Simulation summary

DFT (r2SCAN) gives intermetallic V3Rh4Zn (Pmma) a largest spin moment within a sphere of 1.33 μB.
DFT (r2SCAN) gives GdBe3As3 (gadolinium beryllium arsenide) (R-3) a largest spin moment within a sphere of 7.00 μB.
DFT (r2SCAN) predicts that SrAgF6 (strontium silver fluoride) (P-1) has a largest spin moment within a sphere of 0.37 μB.
DFT (r2SCAN) predicts that PuCu2Si2 (I4/mmm) has a largest spin moment within a sphere of 4.84 μB.
DFT (r2SCAN) predicts that BaPtGeO6 (P312) has a largest spin moment within a sphere of 0.55 μB.
r2SCAN+U+rVV10 predicts that Tl2MnCl2F2 (I4/mmm) has a largest spin moment within a sphere of 4.29 μB.
DFT (r2SCAN) predicts that MoMnRh2 (I4/mmm) has a largest spin moment within a sphere of 3.60 μB.
r2SCAN+U gives CuCrRuO6 (copper chromium ruthenium oxide) (Cc) a largest spin moment within a sphere of 1.60 μB, a mean spin splitting in the top 1 eV of filled states of 0.025 eV, a mean spin splitting in the bottom 1 eV of empty states of 0.058 eV and a best other order less best altermagnet of 0.2 meV per magnetic atom.
DFT (r2SCAN) gives intermetallic Mn2Cu5Au5 (C2/m) a largest spin moment within a sphere of 4.16 μB.
r2SCAN+U predicts that AcMnAsO6 (P312) has a largest spin moment within a sphere of 2.61 μB.
r2SCAN+rVV10 gives VTeSe (C2/m) a largest spin moment within a sphere of 1.39 μB.
r2SCAN+U gives Eu2Co3O8 (europium cobalt oxide) (C2/m) a largest spin moment within a sphere of 5.96 μB.